| Compound | Case | Functional | Remark | Result |
|---|---|---|---|---|
| hydrogen interstitial close to the amorphous Al2O3/amorphous In3GaZn2O8 interface | 5.8 Å from interface 1 in a-Al2O3, bonded to 1 O for q = +1 and to 2 Al for q = -1 | DFT-HSE06 | one site in one model; a metastable level; its depth differs with its charge; this method missed its lab check | E_t − E_v (0/-1), a-In3GaZn2O8 1.86 eV; (0/-1) charge transition level below the CBM of amorphous In3GaZn2O8 0.41 eV; E_t − E_v (0/-1), a-Al2O3 1.97 eV; (0/-1) charge transition level below the CBM of amorphous Al2O3 3.47 eV |
| V_O + 2 H near the a-HfO2/a-In3GaZn2O8 interface | a-HfO2 side of interface 2, d = 0.0 Å | TASK | one site in one model; the glass itself may hold the carrier; the passivant doesn't stay bonded at the defect; a nearby site is lower; a lower state of another sort isn't counted; includes a wider rearrangement of the stack; the same calculation in HSE06 missed its lab check | E_t − E_v (+4/+2), a-In3GaZn2O8 1.52 eV |